Computed values

Calculations on the [Ir(OH)3(H2O)3] species in an aqueous medium (octahedrally coordinated, singlet spin state) with B3LYP-D4/C-PCM with no outer waters yield an Ir–OH distance of 2.012 Å and an Ir–O(H2O) bond length of 2.145 Å.